We ran ωB97X-D3(BJ) on the vapor-phase ligand metathesis of TiHF$_3$ with SiH$_4$ giving TiH$_2$F$_2$ and SiH$_3$F and found that its Ti-H distance (new bond in the first product) is 1.68 Å, its Ti-H Mayer bond order (new bond in the first product) is 0.97, its Hirshfeld charge on the Ti in the first product is 0.68 e, its Si-F distance (new bond in the second product) is 1.61 Å, its Si-F Mayer bond order (new bond in the second product) is 1.06 and its Hirshfeld charge on the Si in the second product is 0.43 e.